First-principles data

| Formula | System | Method | Remark | Unit-cell length along the metal–oxygen chain direction [Å] | Unit-cell length along the halogen-bridged direction [Å] | Thickness measured from the bottom atomic plane to the top atomic plane [Å] | Metal dimerization d<sub>long</sub> − d<sub>short</sub> across the halogen bridges [Å] | 2D stress along the metal-oxygen chain axis, positive if tensile [N/m] | 2D stress along the halogen-bridged axis, positive if tensile [N/m] |
|---|---|---|---|---|---|---|---|---|---|
| NbOI<sub>2</sub> monolayer (NbOI<sub>2</sub> structure type) | ε<sub>biaxial</sub> = -1%, optimised from a polar initial guess | GGA-PBEsol | not checked against measurements; it has no polar well | 3.821 | 7.392 | 4.57 | 1.229 | -2.35 | -0.72 |